formula  system  method  remark  result
amorphous SiO2 surface with an OH density of 4.1 nm⁻²  reaction Ru(PhEt)(Et-chd) → Ru(PhEt)* + Et-chd (Ru(PhEt)(Et-chd) = (1-ethyl-1,4-cyclohexadiene)(ethylbenzene)ruthenium) at a full inhibitor layer of bis(dimethylamino)dimethylsilane (bound by SiMe2(NMe2)2 + H* → SiC4H12N* + C2H7N; 2.1 per nm²), 1.45 nm² cell, gas at 10 Pa  transition-state theory on r²SCAN+rVV10  not checked against measurements; a spectator ligand has slipped on or left its metal; from a constrained structure, not a true saddle; one patch of a glass that a learned potential made; other bonds change too; the slab has a lower form; the true top may be higher; with estimated vibrations  log10 of the net rate per site in s⁻¹, ignoring competing reactions (150 °C) -28.0; log10 of the net rate per site in s⁻¹, ignoring competing reactions (250 °C) -23.0; log10 of the net rate per site in s⁻¹, ignoring competing reactions (350 °C) -19.7
amorphous Al2O3 surface with an OH density of 7.2 nm⁻²  reaction O-H* + Si(nBu)(OH)3 → O-Si(nBu)(OH)2* + H2O (Si(nBu)(OH)3 = butyltrihydroxysilane), 1.11 nm² cell, gas at 10 Pa  transition-state theory on HSE06-D3(BJ)//r²SCAN+rVV10  r2SCAN+rVV10 missed its lab check on sticking probabilities; a lower path may exist; one patch of a glass that a learned potential made; the saddle covers only part of the step; the slab has a lower form; with estimated vibrations  log10 of the net rate per site in s⁻¹, ignoring competing reactions (150 °C) -1.6; log10 of the net rate per site in s⁻¹, ignoring competing reactions (250 °C) 1.1; log10 of the net rate per site in s⁻¹, ignoring competing reactions (350 °C) 1.8; log10 of the net rate per site in s⁻¹, ignoring competing reactions (450 °C) 0.9
bare Pt(111)  reaction MoOF4 → MoF4* + O*, 1.07 nm² cell, gas at 10 Pa  transition-state theory on r²SCAN+rVV10  this method missed its lab check on sticking probabilities; its electronic state is in doubt; the product can fall back, so it assumes a further step that takes 1 s; with estimated vibrations  log10 of the net rate per site in s⁻¹, ignoring competing reactions (150 °C) -10.8; log10 of the net rate per site in s⁻¹, ignoring competing reactions (250 °C) -11.0; log10 of the net rate per site in s⁻¹, ignoring competing reactions (350 °C) -11.2; log10 of the net rate per site in s⁻¹, ignoring competing reactions (450 °C) -11.3
amorphous HfO2 surface with an OH density of 6.7 nm⁻²  reaction O-H* + Hf(MeCp)2Me2 → O-Hf(MeCp)Me2* + MeCpH (Hf(MeCp)2Me2 = dimethylbis(methylcyclopentadienyl)hafnium) at a full inhibitor layer of butanethiol (bound by BuSH + OH* → C4H9S* + H2O; 3.3 per nm²), less one molecule per cell,, 1.19 nm² cell, gas at 10 Pa  transition-state theory on ωB97M-V//r²SCAN+rVV10  not checked against measurements; an unconfirmed saddle; one patch of a glass that a learned potential made; the separated products may be too high; with estimated vibrations  log10 of the net rate per site in s⁻¹, ignoring competing reactions (150 °C) -7.1; log10 of the net rate per site in s⁻¹, ignoring competing reactions (250 °C) -6.3; log10 of the net rate per site in s⁻¹, ignoring competing reactions (350 °C) -5.7
clean Ru(0001)  reaction WCl5 → WCl3* + Cl* + Cl* (in which further bonds part too), 1.01 nm² cell, gas at 10 Pa  transition-state theory on optB88-vdW//r²SCAN+rVV10  r2SCAN+rVV10 missed its lab check on sticking probabilities; other bonds change too  log10 of the net rate per site in s⁻¹, ignoring competing reactions (150 °C) 4.1; log10 of the net rate per site in s⁻¹, ignoring competing reactions (250 °C) 4.1; log10 of the net rate per site in s⁻¹, ignoring competing reactions (350 °C) 4.0; log10 of the net rate per site in s⁻¹, ignoring competing reactions (450 °C) 3.9
clean Cu(111)  reaction HfCl4 → HfCl3* + Cl* at a full inhibitor layer of butyl(dimethylamino)dimethylsilane (bound by SiMe2(nBu)(NMe2) → SiC8H20N* + ½ H2; 1.3 per nm²), 1.48 nm² cell, gas at 10 Pa  transition-state theory on rev-vdW-DF2//r²SCAN+rVV10  not checked against measurements; from a constrained structure, not a true saddle; the product can fall back, so it assumes a further step that takes 1 s; the top may be a constrained point on the way into the layer; with estimated vibrations  log10 of the net rate per site in s⁻¹, ignoring competing reactions (150 °C) -7.2; log10 of the net rate per site in s⁻¹, ignoring competing reactions (250 °C) -8.2; log10 of the net rate per site in s⁻¹, ignoring competing reactions (350 °C) -8.8
clean Mo(110)  reaction [C4H9S]* + HfCl4 → Cl* + [C4H9S]HfCl3* at a full inhibitor layer of butanethiol (bound by BuSH → C4H9S* + ½ H2; 5.9 per nm²), less one molecule per cell,, 1.54 nm² cell, gas at 10 Pa  transition-state theory on optB88-vdW//r²SCAN+rVV10  not checked against measurements; from a constrained structure, not a true saddle; the separated products may be too high; the top may be a constrained point on the way into the layer; with estimated vibrations  log10 of the net rate per site in s⁻¹, ignoring competing reactions (150 °C) -15.4; log10 of the net rate per site in s⁻¹, ignoring competing reactions (250 °C) -12.5; log10 of the net rate per site in s⁻¹, ignoring competing reactions (350 °C) -10.4
bare Co(0001)  reaction Mo(NMe2)4 → C8H23MoN4* + H* (by C-H scission; Mo(NMe2)4 = tetrakis(dimethylamido)molybdenum), 0.84 nm² cell, gas at 10 Pa  transition-state theory on r²SCAN+rVV10  this method missed its lab check on sticking probabilities; crowded by its periodic images; with estimated vibrations  log10 of the net rate per site in s⁻¹, ignoring competing reactions (150 °C) 4.2; log10 of the net rate per site in s⁻¹, ignoring competing reactions (250 °C) 4.1; log10 of the net rate per site in s⁻¹, ignoring competing reactions (350 °C) 4.1; log10 of the net rate per site in s⁻¹, ignoring competing reactions (450 °C) 4.1
amorphous WO3 with 4.1 OH/nm² (model of the native oxide on W)  reaction OH* + EtOH → OEt* + H2O (EtOH = ethanol), 1.46 nm² cell, gas at 10 Pa  transition-state theory on rev-vdW-DF2//r²SCAN+rVV10  this method missed its lab check on sticking probabilities; one patch of a glass that a learned potential made  log10 of the net rate per site in s⁻¹, ignoring competing reactions (150 °C) -6.4; log10 of the net rate per site in s⁻¹, ignoring competing reactions (250 °C) -5.3; log10 of the net rate per site in s⁻¹, ignoring competing reactions (350 °C) -4.5; log10 of the net rate per site in s⁻¹, ignoring competing reactions (450 °C) -3.9
clean TiN(100) surface  reaction Ru(EtCp)2 → C14H17Ru* + H* (by C-H scission, on the surface's metal atoms; Ru(EtCp)2 = bis(ethylcyclopentadienyl)ruthenium) at a full inhibitor layer of butanethiol (bound by BuSH → C4H9S* + ½ H2; 5.6 per nm²), 1.78 nm² cell, gas at 10 Pa  transition-state theory on optB88-vdW//r²SCAN+rVV10  not checked against measurements; from a constrained structure, not a true saddle; its electronic state is in doubt; the final products' energy is unknown; the inhibitors move aside, over an unknown barrier; the reference layer relaxed to a lower form; with estimated vibrations  log10 of the net rate per site in s⁻¹, ignoring competing reactions (150 °C) -41.9; log10 of the net rate per site in s⁻¹, ignoring competing reactions (250 °C) -34.1; log10 of the net rate per site in s⁻¹, ignoring competing reactions (350 °C) -28.8
OH-terminated disordered RuO2 layer on Ru(0001) at 3.8 OH/nm², modelling native ruthenium oxide  reaction BuSH → SBu* + H* (by S-H scission; BuSH = butanethiol), 1.57 nm² cell, gas at 10 Pa  transition-state theory on optB88-vdW//r²SCAN+rVV10  r2SCAN+rVV10 missed its lab check on sticking probabilities; its electronic state is in doubt; one patch of a glass that a learned potential made; the product can fall back, so it assumes a further step that takes 1 s  log10 of the net rate per site in s⁻¹, ignoring competing reactions (150 °C) -2.4; log10 of the net rate per site in s⁻¹, ignoring competing reactions (250 °C) -2.0; log10 of the net rate per site in s⁻¹, ignoring competing reactions (350 °C) -3.5; log10 of the net rate per site in s⁻¹, ignoring competing reactions (450 °C) -5.0
native copper oxide modeled as Cu2O(100) with 5.6 bridging OH nm⁻²  reaction O-H* + HfCp2Cl2 → O-Hf(C5H5)2Cl* + HCl (HfCp2Cl2 = dichlorobis(cyclopentadienyl)hafnium), 1.43 nm² cell, gas at 10 Pa  transition-state theory on optB88-vdW//r²SCAN+rVV10  r2SCAN+rVV10 missed its lab check on sticking probabilities  log10 of the net rate per site in s⁻¹, ignoring competing reactions (150 °C) 4.1; log10 of the net rate per site in s⁻¹, ignoring competing reactions (250 °C) 3.8; log10 of the net rate per site in s⁻¹, ignoring competing reactions (350 °C) 3.1; log10 of the net rate per site in s⁻¹, ignoring competing reactions (450 °C) 2.5
amorphous MoO3 with 4.1 OH per nm² (a model of molybdenum's native oxide)  reaction [C4H9O3P]H* + HfCl4 → [C4H9O3P]HfCl3* + HCl at a full inhibitor layer of butylphosphonic acid (bound by BuPO3H2 + OH* → PC4H10O3* + H2O; 3.4 per nm²), 1.46 nm² cell, gas at 10 Pa  transition-state theory on r²SCAN+rVV10  not checked against measurements; a chelated product may be lower; a structure isn't fully relaxed; from a constrained structure, not a true saddle; one patch of a glass that a learned potential made; with estimated vibrations  log10 of the net rate per site in s⁻¹, ignoring competing reactions (150 °C) 4.2; log10 of the net rate per site in s⁻¹, ignoring competing reactions (250 °C) 4.1; log10 of the net rate per site in s⁻¹, ignoring competing reactions (350 °C) 4.1
clean W(110)  reaction [C4H11O3Si]* + Mo(CO)6 → [C4H11O3Si]Mo(CO)5* + CO at a full inhibitor layer of butyltrihydroxysilane (bound by Si(nBu)(OH)3 → SiC4H11O3* + ½ H2; 5.4 per nm²), 1.48 nm² cell, gas at 10 Pa  transition-state theory on r²SCAN+rVV10  not checked against measurements; from a constrained structure, not a true saddle; the final products' energy is unknown; with estimated vibrations  log10 of the net rate per site in s⁻¹, ignoring competing reactions (150 °C) -49.8; log10 of the net rate per site in s⁻¹, ignoring competing reactions (250 °C) -40.8; log10 of the net rate per site in s⁻¹, ignoring competing reactions (350 °C) -34.6
a-Si3N4 with 4.3 NH2/nm² and 4.3 NH/nm²  reaction [C6H4N3]* + Ru(EtCp)2 → EtCp* + [C6H4N3]Ru(EtCp) (Ru(EtCp)2 = bis(ethylcyclopentadienyl)ruthenium) at a full inhibitor layer of benzotriazole (bound by benzotriazole + NH2* → C6H4N3* + NH3; 3.4 per nm²), 1.16 nm² cell, gas at 10 Pa  transition-state theory on HSE06-D3(BJ)//r²SCAN+rVV10  not checked against measurements; from a constrained structure, not a true saddle; its edge-sharing tetrahedra may be unusually reactive; one patch of a glass that a learned potential made; the final products' energy is unknown; the slab has a lower form; with estimated vibrations  log10 of the net rate per site in s⁻¹, ignoring competing reactions (150 °C) -103.9; log10 of the net rate per site in s⁻¹, ignoring competing reactions (250 °C) -84.3; log10 of the net rate per site in s⁻¹, ignoring competing reactions (350 °C) -71.0